BaSr2Cu6Ga3 (C2/m, No. 12); r2SCAN; mean separation ⟨d⟩ between barium and its 14 closest neighbors 3.474 Å; mean separation ⟨d⟩ between strontium and its 14 closest neighbors 3.460 Å